Computed values

PBEsol predicts that a neutral vacant Si site (Va(Si)) in titanium orthosilicate (TiSiO4) (F-43m) (periodic cell with 24 atoms) has a mean outward shift of the defect site's first shell of neighbours of -0.058 Å and a largest shift of a host atom of 0.058 Å.